Calculated properties

[SevenNet-l3i5 (machine-learned potential)] Pd₆FeMn (#123): mean atomic volume = 15.0 Å^3/atom
[PBE+U] TiVNaO₄ (#62): mean atomic volume = 11.6 Å^3/atom
[r²SCAN] TiTaCN (#123): mean atomic volume = 10.4 Å^3/atom
[PBE+D3(BJ)] ZrSnTe (P4/nmm): mean atomic volume = 23.7 Å^3/atom